We ran r2SCAN+rVV10 on wurtzite Al0.67Sc0.33N with Mg on 4.17% of the cation sites and Hf on 4.17% of the cation sites (stress-free, one quasi-random Al28Sc16Hf2Mg2N48 cell) (remark: this method missed its lab check) and found that its ion-clamped dielectric constant perpendicular to c is 5.08 and its extraordinary component of the high-frequency dielectric tensor, E ∥ c is 5.36.
We ran HSE06 on w-GaN:Sc with Sc at 41.7% of cation sites, filling adjacent (0001) cation layers successively (relaxed lattice, Ga₂₈Sc₂₀N₄₈ simulation cell) (remark: the same calculation in r2SCAN+rVV10 missed its lab check) and found that its ion-clamped dielectric constant perpendicular to c is 5.49 and its extraordinary component of the high-frequency dielectric tensor, E ∥ c is 5.47.